Density, by material and method

YMn2Si2 (I4/mmm): calculated: SCAN 5.43 g/cm³; DFT (PBEsol) 5.601 g/cm³; r2SCAN meta-GGA 5.36 g/cm³ | measured: 5.18 g/cm³ (ThCr2Si2 type, powder, 293 K, from lattice constants, neutron diffraction)
LuInO3 (P63cm): calculated: PBE0 8.27 g/cm³; HSE06 hybrid DFT 8.27 g/cm³; r2SCAN meta-GGA 8.29 g/cm³ | measured: 8.3 g/cm³
Mg7Si2O8(OH)6 (P63): calculated: r2SCAN meta-GGA 2.98 g/cm³ | measured: 2.95 g/cm³ (phase A); 2.96 g/cm³ (Phase A, calculated from crystal structure)
Sr2Ge2Se5 (P21/c): calculated: r2SCAN meta-GGA 4.86 g/cm³; r2SCAN+rVV10 4.98 g/cm³ | measured: 4.992 g/cm³ (monoclinic, calculated from lattice parameters)